Q: What does PBEsol give for fergusonite lutetium niobate (No. 15) (+1.6% [100] uniaxial strain)?
A: The mean atomic volume is 11.7 A^3/atom.

Task: estimate the HSE06 result for Zr2V2CN (P2/m).
Answer: calculated band gap 0.00 eV